First-principles data

| Formula | Space group | Case | Method | Remark | Result |
|---|---|---|---|---|---|
| amorphous indium-gallium oxide (3:1 In:Ga) | - | Ga atom (neighbours O at 1.86, 1.93, 1.94, 1.97 and 2.01 Å; nearest metal Ga at 3.13 Å), pristine structure from quench run 5 | HSE06 ΔSCF on r²SCAN geometries | not checked against measurements; a learned potential made the glass | Ga 2p binding energy relative to the average for gallium in the defect-free film -0.36 eV |
| beryllium monoxide | P6_3mc, hexagonal | wurtzite-type, sheared along [-12-10] on (10-10) with the remaining stresses relaxed to zero | r²SCAN | - | strain along the plane normal under 1.4% shear 0.0 %; strain along the plane normal under 3.5% shear 0.1 %; strain along the plane normal under 7% shear 0.5 %; strain along the plane normal under 10.5% shear 1.0 %; strain along the plane normal under 14% shear 1.7 %; strain along the plane normal under 17.5% shear 2.5 % |
| the reaction CH2C* → CHC* + H* on Si/Ti-terminated Ti5Si3(0001) | - | - | rev-vdW-DF2 | this method missed its lab check; the program warned about an electronic state; an adsorbed atom has sunk below the surface | transition-state energy relative to the adsorbed reactant 0.53 eV |
| alpha-quartz germanium oxide | P3_121, trigonal | F-on-O substitution complexed with an Y-on-Ge substitution, energetically preferred configuration in each charge state | HSE | the supercell may bias an open shell's anisotropy; not checked against measurements | defect level E(+1/0) − Ev, hydrostatic strain with ΔV/V₀ = -1.5% 1.219 eV; defect level E(+1/0) − Ev, hydrostatic strain with ΔV/V₀ = +1.5% 1.151 eV; ε(+1/0) − E_VBM at -2% biaxial (001) strain 1.186 eV; ε(+1/0) − E_VBM at +2% biaxial (001) strain 1.130 eV; CTL (+1/0) from the valence band edge at -1% strain, [100] uniaxial loading, most favourable orientation 1.203 eV; CTL (+1/0) from the valence band edge at +1% strain, [100] uniaxial loading, most favourable orientation 1.187 eV |
| initially bare Ir(100), after adsorbing 10.2 Br per nm² | - | 1.18 nm² cell | r²SCAN+rVV10 | this method missed its lab check on level shifts | E_vac − EF 5.37 eV; work function change upon surface modification -0.37 eV |
| amorphous indium-zinc oxide (1:5 In:Zn) | - | In atom (with a share of the trapped electrons; neighbours O at 2.06, 2.15 and 2.33 Å; nearest metal Zn at 2.61 Å; 5.18 Å from the defect) at interstitial H (charge -1; as a hydroxyl; nearest metals Zn at 2.3 Å, Zn at 2.3 Å, Zn at 2.5 Å, Zn at 2.5 Å and In at 2.6 Å) | r²SCAN | a learned potential made the glass; it may ionize in a larger cell; metals trap two of the electrons, and in HSE06 such forms are almost never as stable as charge +1 | increase in s-electron count within the atomic sphere relative to the same atom without the defect 0.17 |
| zinc blende Si0.5Ge0.5 | - | Hg-on-Si substitution, an ordered alloy, charge -1, spin 1/2, about Cs symmetry, nucleus: Ge with 3 Si at 2.36 to 2.39 Å and 1 Hg at 2.51 Å, 4.1 Å from the atom with the most spin, mean of 2 alike | PBEsol on HSE06 geometries | sensitive to the k-mesh; the isotropic part lacks core polarization | isotropic component of the germanium-73 hyperfine tensor -2.46 MHz; uniaxial part (A∥ − A_iso)/2 of the Ge-73 hyperfine tensor -1.88 MHz |
| beta-Ga2O3 | C2/m | S on O's site next to a vacancy of O, charge +1, spin 1/2, on the O site with 3 Ga at a mean 1.91 Å and the O site with 3 Ga at a mean 1.91 Å, about C1 symmetry, nucleus: S with 3 Ga at 2.19 to 2.37 Å, part of the defect, 2.78 Å from the atom with the most spin | HSE | this charge is never the stable one | quadrupole coupling constant (QCC) eQV_zz/h for sulfur-33 6.27 MHz; EFG asymmetry (Vxx − Vyy)/Vzz 0.53; ∫(ρ↑ − ρ↓) dV over the atom's Voronoi cell 0.074 electrons; integrated s spin density inside the atomic PAW sphere 0.012 electrons; Np↑ − Np↓ in the atom's PAW sphere 0.037 electrons; integrated d spin density inside the atomic PAW sphere 0.003 electrons |
| alpha-aluminium oxide | - | Y-on-Al substitution complexed with an Y-on-Al substitution, charge -1, spin 1/2, about C1 symmetry, nucleus: Y with 7 O at 2.08 to 3.05 Å, part of the defect and with the most spin | DD-PBE0 on HSE06 geometries | hardly checked against measurements for such a metal; the orbital term is left out, and may be large; the isotropic part lacks core polarization | ⁸⁹Y Fermi contact coupling a_iso -84.3 MHz; axial component b of the ⁸⁹Y hyperfine tensor (where A∥ = a + 2b) -7.60 MHz |
| NiSi | Pnma | randomly placed Ag atoms on Ni sites, 6.2 per 100 lattice sites, or 12% of the Ni sites | LDA on PBEsol geometries | - | electronic density of states at the Fermi energy, N(EF) 0.31 states/(eV atom) |
| the aqueous conversion of [WO(C2O4)3]²⁻ (pentagonal bipyramidal, singlet, ligand bound by 6 carboxyl O) to [WO(C2HO4)(C2O4)2(OH)]²⁻ (pentagonal bipyramidal, singlet, ligand bound by 5 carboxyl O, protonated at carboxyl O) | - | balanced by liquid water; ligand, in any protonation state: oxalate | PBE0-D3(BJ)/SMD//B3LYP-D4 with no outer waters | not checked against measurements | change in standard Gibbs free energy at 25 °C 26.8 kJ mol⁻¹ |
| 4H-SiC(0001), with one OH on each top Si atom | - | ordered monolayer of the aminosilane C11H19NSi (O-H* + R-SiMe2(NMe2) → O-SiMe2R* + HNMe2, R = benzyl) | BEEF-vdW on rev-vdW-DF2 geometries | not checked against measurements; on the hexagonally stacked one of this polytype's two terraces; a small difference, which magnifies errors | ΔE_rxn per additional molecule for a coverage change from 2.04 to 2.44 nm⁻² (exothermic if negative) 1.5 eV; ΔE_rxn per additional molecule for a coverage change from 2.44 to 3.05 nm⁻² (exothermic if negative) -0.6 eV |
| a-As2Se3 | - | reaction As-Se + NH3 → As-NH2 + H-Se of one molecule with one As-Se bond, at one 2.43 Å bond selected for low transition-state and product energies, attacked As coordinated by 3 Se, leaving Se by 2 As, As–Se–As angle 91° | transition-state theory on r²SCAN+rVV10 | not checked against measurements; a learned potential made the glass; no tunnelling or back reaction | log₁₀ A (pre-exponential factor A in s⁻¹, with zero-point correction, 25 °C) 14.8; log10 rate coefficient (s⁻¹, molecule already at the bond, 400 °C) 5.6; log10 per-bond rate (s⁻¹, equilibrated with 1 bar of gas, 400 °C) -0.3; log₁₀ A (pre-exponential factor A in s⁻¹, with zero-point correction, 400 °C) 13.3; log10 rate coefficient (s⁻¹, molecule already at the bond, 900 °C) 8.5; log10 per-bond rate (s⁻¹, equilibrated with 1 bar of gas, 900 °C) 2.1 |
| Cu | Fm-3m | Ag-S pair (Ag on Cu's site and S on Cu's site), 108-site supercell, 3.59 Å apart, on lattice sites 3.57 Å apart, sharing 4 host neighbours | r²SCAN | this method missed its lab check on indium's pairs in Cu and Ag | binding energy (positive for attraction) 0.025 eV |
| one Sc atom on substrate-free monolayer 1H-WS2 with an isolated O_S point defect in the top S sublayer | - | - | RPBE on r²SCAN+rVV10 geometries | the same calculation in r2SCAN+rVV10 missed its lab check | Eb at the lowest-energy site, relative to the free atom (positive = bound) 2.24 eV; transition-state energy relative to the isolated atom, for passage through the sheet 2.41 eV; ΔE_min (ref. adatom on pristine sheet) -1.06 eV; energy at the top of the pass-through path measured from the adatom state on the pristine monolayer 3.59 eV |
| Co | P63/mmc | He migration by the interstitial mechanism, ferromagnetic | r²SCAN on rescaled RPBE geometries | not checked against measurements; this functional tends to overestimate metals' moments | Em (3D diffusion, without ZPE) 0.18 eV; migration energy Em for three-dimensional diffusion including RPBE ZPE 0.16 eV |
| amorphous indium gallium zinc oxide with an atomic ratio of In:Ga:Zn = 10:1:1 | - | O atom (bonded to 2 In, 1 Ga and 1 Zn at 1.87 to 2.26 Å), pristine structure from quench run 7 | r²SCAN with semicore states | such values missed their lab check; a learned potential made the glass | C_Q(¹⁷O) -1.18 MHz |
| w-Zn0.67Mg0.33O with 12.5% Sc and 6.25% compensating vacancies on the cation sublattice | - | σ = 0, single SQS configuration, Zn23Mg16Sc6O48 | r²SCAN | the same calculation in r2SCAN+rVV10 missed its lab check | ordinary component of the high-frequency dielectric tensor, E ⊥ c 3.49; ε∞,∥ 3.55 |
| amorphous indium-gallium oxide (2:1 In:Ga) | - | In atom (bonded to 6 O at 2.08 to 2.56 Å), pristine structure from quench run 3 | r²SCAN with semicore states | such values missed their lab check, which had only other elements; a learned potential made the glass | QCC C_Q for In-115 -194 MHz |
| gaseous P(NHMe)3 | - | name: tris(methylamino)phosphine | r²SCAN-D4//ωB97X-D3(BJ) | not checked against measurements | vertical ionisation energy (VIE) 7.55 eV; IE_ad 6.79 eV |
| the aqueous cleavage of the Si-Si bond of SiHF2-SiH3 (a cluster model of silicon) by NH2O⁻ | - | 3 further explicit waters, etchant at 1 mol/L, associative path | DLPNO-CCSD(T)/CBS//B3LYP-D4 plus ωB97M-V/SMD solvation | this method missed its lab check | Gibbs free energy of the product complex relative to the separated reactants at 25 °C -165.0 kJ mol⁻¹ |
| bare Ag(111) slab | - | surface Ag atom (bonded to 9 Ag, and to Cl of the adsorbate; level with the adsorbate-free surface's top heavy atom; one of 3 alike) beside the adsorbed product of the step TiCl4 → TiCl3* + Cl*, coverage = 0.87/nm2 | r²SCAN on r²SCAN+rVV10 geometries | the product may have lower forms | Bader effective charge of silver in the ground state 0.13 e; Bader charge on core-ionised Ag, counting the hole's positive charge 0.56 e; difference between the highest and lowest initial-state Ag 3d5/2 shifts of like atoms 0.07 eV |
| tungsten silicide | I4/mmm, tetragonal | Si vacancy | r²SCAN | - | defect relaxation volume (300-site supercell) -2.8 Å3 |
| product complex of the gas-phase protolysis Sc(N(CH3)2)3 + HCOOH → Sc(N(CH3)2)2(HCOO) + HN(CH3)2 | - | S = 0 | PW6B95-D3(BJ)//ωB97X-D3(BJ) | not checked against measurements | ΔH_298 with respect to the isolated reactants -264.7 kJ mol⁻¹ |
| (100)-oriented δ-ZnCl2 surface | - | reaction Zn(Me2amd)* + Cl* + H(Me2amd)(g) → Zn(Me2amd)2* + HCl(g) (Me2amd = N,N'-dimethylacetamidinate) at a top Zn atom (originally bonded to 4 Cl), lateral cell area of 1.82 nm² | r²SCAN+rVV10 | not checked against measurements; a state may be metastable | reaction energy of the ligand's uptake 0.83 eV |
| Cl-segregated Ru(0001)/wz-AlN(000-1) coincidence interface, N-terminated | - | A = 0.76 nm² per solute, coincidence lattice of 4:3 surface meshes, azimuthal rotation 30°, AlN strained by 0.5% and 0.5% | RPBE | the same calculation in r2SCAN missed its lab check; an idealized interface, with no sites tried inside the AlN | free-surface minus interface segregation energy per solute atom (Rice-Wang, negative = embrittling), with the solute on the Ru fracture surface -4.04 eV |
| Y/Mo co-doped orthorhombic Pbcn HfO2 with 6.25% Y and 3.12% Mo on the cation sites | - | σ = 0, single SQS configuration, Hf29Y2MoO64 | r²SCAN+rVV10 | - | cell volume normalized per cation site 36.68 Å3 |
| adsorbate-free RuAl(110) | - | ordered monolayer of the carboxylic acid C7HF5O2 (R-COOH → RCOO* + ½ H2, R = pentafluorophenyl), molecular coverage 3.19 nm⁻², 2 per periodic cell | rev-vdW-DF2 | this kind of calculation missed its lab check; r2SCAN+rVV10's magnetism here may be an artefact; such tilts were far too large | tail tilt ⟨θ⟩ from the surface normal 3.5 ° |
| diamond cubic elemental silicon | Fd-3m, cubic | Zn at a substitutional site complexed with an interstitial Li atom, charge state 0, approximately C_3v symmetry | RPBE at r²SCAN's lattice | - | length of the Li–Zn bond at the defect center in a supercell of 64 lattice sites with single-k-point sampling 2.384 Å |
| bare (101) surface of anatase TiO2 | - | C atom (bonded to H, O and 2 C) of intact adsorbed AlMe2(OiPr), coverage = 0.86/nm2 | HSE06 ΔSCF on r²SCAN+rVV10 geometries | not checked against measurements | C 1s binding energy shift relative to C bonded to H, O and 2 C in gas-phase AlMe2(OiPr) -0.31 eV |
| hydroxylated monoclinic ZrO2(-111) surface (4.5 bridging OH/nm²) | - | surface Zr atom (bonded to 6 O, and to O of the adsorbate; 1.6 Å below the adsorbate-free surface's top heavy atom) beside intact adsorbed CF3COOH, coverage = 0.75/nm2 | HSE06 ΔSCF on r²SCAN+rVV10 geometries | its lab check passed, but had no case like this; at best metastable, as a reacted form is lower; a bond of the surface opens; less sure for a transition metal in a compound | binding energy offset of the zirconium 3d5/2 photoemission peak from the substrate's own peak 0.24 eV |
| ordered Hf0.5Zr0.5O2 | Pc, monoclinic | Ga-on-Hf substitution complexed with an Y-on-Zr substitution, polar orthorhombic phase, Hf and Zr in alternate (001) planes, charge -1, spin 1/2, about C1 symmetry, nucleus: Y with 8 O at 2.13 to 3.05 Å, part of the defect, 2.42 Å from the atom with the most spin | DD-PBE0 on HSE06 geometries | this charge is never the stable one; the isotropic part lacks core polarization | ⁸⁹Y Fermi contact coupling a_iso 1.34 MHz; axial component b of the ⁸⁹Y hyperfine tensor (where A∥ = a + 2b) -0.50 MHz |